Simulation summary

compound, system, functional, remark, result
interfacial Na interstitial in the abrupt model of SiO2 on Si(110), 2D concentration of 1.59×10¹⁴ atoms per cm², HSE06, includes band bending; a lone dopant may differ; an idealized interface; this method failed its lab check, dopant-induced potential step at the SiO2/Si interface (positive when SiO2 bands rise relative to Si) -2.37 eV
interfacial F interstitial in the abrupt model of SiO2 on Si(111), 2D concentration of 1.95×10¹⁴ atoms per cm², r2SCAN, another sort of site lies lower; includes band bending; an idealized interface; this method failed its lab check, dopant-induced potential step at the SiO2/Si interface (positive when SiO2 bands rise relative to Si) 0.18 eV
"P segregated at the SiO2/Si(111) interface on the Si site, graded interface model", 2D concentration of 0.65×10¹⁴ atoms per cm², r2SCAN, a nearly equal site gives another shift; includes band bending; an idealized interface; this method failed its lab check, dopant-induced potential step at the SiO2/Si interface (positive when SiO2 bands rise relative to Si) -0.49 eV
interfacial K interstitial in the abrupt model of SiO2 on Si(110), 2D concentration of 1.59×10¹⁴ atoms per cm², r2SCAN, another sort of site lies lower; a nearly equal site gives another shift; includes band bending; a lone dopant may differ; an idealized interface; this method failed its lab check, dopant-induced potential step at the SiO2/Si interface (positive when SiO2 bands rise relative to Si) -2.50 eV
F (interstitial) at the boundary between the GeO2 layer and the underlying Ge(111), 2D concentration of 1.79×10¹⁴ atoms per cm², r2SCAN, another sort of site lies lower; a nearly equal site gives another shift; includes band bending; an idealized interface; this method failed its lab check, dopant-induced potential step at the GeO2/Ge interface (positive when GeO2 bands rise relative to Ge) 0.45 eV